First-principles data

According to r2SCAN, V$_{N}^{×}$ (site 4 of 4) in Nb$_2$Ti$_3$CN$_4$ (Cm, no. 8) (30-atom simulation cell) has an average DOS within approximately ±0.4 eV of the Fermi level of 0.386 states/eV per atom. At the PBE level, the (1 1 0) surface plane of Ti$_4$CN$_3$ (P4/mmm, no. 123) (film 10.7 angstroms in thickness) shows a ⟨d$_{NN}$⟩ of 2.078 angstrom, a z$_{max}$ − z$_{min}$ of the slab's atomic positions of 8.743 angstrom and a shortest interatomic distance of 2.000 angstrom. According to PBEsol, a neutral Te vacancy (next to 1 Mg and 3 Zn) in MgZn2Te3 (P3m1) (24-atom cell) has a mean outward NN displacement Δr around the defect of -0.101 angstrom and a displacement d$_{max}$ of the most displaced host atom of 0.965 angstrom. At the RPBE level, the (10$\bar{1}$0) surface plane of wurtzite InAs (film 3.7 angstroms in thickness) shows an electron affinity (EA) of 3.2 eV. Experiment gives InAs (zincblende, F-43m) an electron affinity of 4.9 eV (298 K). At the PET-MAD-S 1.6 (machine-learned potential) level, Cl$_{Se}$ in MoSeTe (P$\bar{6}$m2, no. 187) (substituted fraction x = 1/8) (remark: doubtful: it includes the strain energy of another functional's geometry) shows a substitutional energy of 0.3 eV. According to HSE06@PBE, the (110) surface of AlN (F-43m) (10.8 Å film) has an electron affinity (EA) of 2.6 eV. In experiments on AlN (phase not stated), the electron affinity is 1.9 eV (clean surface, approximate). According to r²SCAN+D3(BJ), Sr$_{K}$ in KSb$_2$ (C2/m, no. 12) (25% Sr doping) has a calculated largest E$_g$ near the Fermi energy of 0.259 eV and a calculated occupied-unoccupied gap of 0.000 eV. At the HSE06 level, trigonal Bi$_2$Mg$_3$ (remark: doubtful: the step to a band edge, which was taken from another method's bands, may not hold here) shows a calculated band gap of 0.0 eV. When Bi2Mg3 (amorphous) is measured, the optical gap is 0.26 eV (film, 85 K, as deposited, unannealed, optical absorption). At the PBE+D3(BJ) level, a two-dimensional crystal of Sn$_3$S$_5$Se (R3, no. 146) (2 layers thick) (remark: doubtful) shows an electron affinity (EA) of 5.3 eV. According to PET-MAD-S 1.6 (machine-learned potential), ordered Ga$_{0.4}$Al$_{0.6}$P$_{0.8}$As$_{0.2}$ (Cm, no. 8) has a G$_H$ of 46.64 GPa, an E$_{VRH}$ of 116.2 GPa, a ν$_H$ of 0.246, a Vickers hardness H$_V$ from an empirical formula of 7.042 GPa, a longitudinal wave speed c$_L$ in a polycrystal of 6.440 km s⁻¹ and a polycrystalline shear wave velocity of 3.738 km s⁻¹. At the LDA level, the (11-20) surface of Ag3Ge (P-6m2) (5.7 Å film) (remark: doubtful) shows an average DOS within approximately ±0.2 eV of the Fermi level of 0.290 states/eV per atom. At the PBE level, a slab cut parallel to the (010) plane of ZrO$_2$ (roughly 8 Å in thickness, outermost Zr sites occupied by Sn) shows an electron affinity (EA) of 4.2 eV. At the PBEsol level, a slab cut parallel to the (10$\bar{1}$0) plane of CrPtSb$_2$ (thickness ≈ 7 Å) shows a vacuum work function of 4.7 eV. According to PBE, a two-dimensional crystal of ZrSnS$_4$ has a valence band maximum below the vacuum level of 6.5 eV. According to PBE+D3(BJ), O substituting for N (site 2 of 2) in β-Si3N4 (P63/m) (1 in 24) has a calculated largest E$_g$ near the Fermi energy of 4.026 eV and a calculated occupied-unoccupied gap of 0.000 eV. In the lab, undoped Si3N4 (amorphous) shows a band gap of 5.0 eV (approximate value). According to MACE-MPA-0+D3(BJ) (machine-learned potential), V$_{O}^{×}$ (site 3 of 4) in akdalaite (HAl$_5$O$_8$) (vs. pure elements, 28 atoms/cell) has a defect formation enthalpy ΔH$_f$ of 7.9 eV. At the r2SCAN level, SnHfSiGeO$_8$ (Cmm2, no. 35) shows a B$_0$ of 247 GPa. According to optB86b-vdW, ZrSrO$_3$ (Imma, no. 74) (remark: doubtful: it includes the strain energy of another functional's geometry) has a ΔH$_f$ of -3.6 eV per atom. In the lab, ZrSrO3 (Pnma) shows a formation enthalpy of -422.6 kcal/mol (298 K). According to PBE, Vac$_{O}^{×}$ (site 1 of 4) in V$_2$O$_5$ (Pnma, no. 62) (28-atom simulation cell) (remark: doubtful) has a maximum site-projected spin moment of 0.693 Bohr magnetons. At the r2SCAN level, Ni$_3$CoSi$_8$ (Pmmm, no. 47) shows a cell parameter a of 3.790 angstrom, a unit-cell parameter b of 5.315 angstrom, a unit-cell parameter c of 7.584 angstrom, a density of 4.996 g cm⁻³, a ⟨d$_{NN}$⟩ of 2.300 angstrom and a mean interatomic distance between nickel and its 8 nearest neighbouring atoms of 2.321 angstrom. At the vdW-DF-cx level, zinc-blende GaAs (F-43m) shows a B$_0$ of 66 GPa. As measured, it has a bulk modulus of 75.5 GPa. At the PBEsol level, the (11$\bar{2}$0) surface plane of ordered In$_{0.2}$Al$_{0.8}$P (R3m, no. 160) (film 7.8 angstroms in thickness) shows a γ$_{surf}$ of 0.9 J/m^2. At the PET-OMat-S (machine-learned potential) level, HfZrN2 (P-6m2) shows a C$_{44}$ of 113.6 GPa, a ν$_H$ of 0.253, a longitudinal wave speed c$_L$ in a polycrystal of 6.406 km s⁻¹, a polycrystalline shear wave velocity of 3.686 km s⁻¹ and a θ$_D$ from the mean sound velocity of 533.2 K. At the HSE06 level, a sheet of GeTiO3 (R-3) (2 layers) shows a calculated direct band gap of 2.706 eV.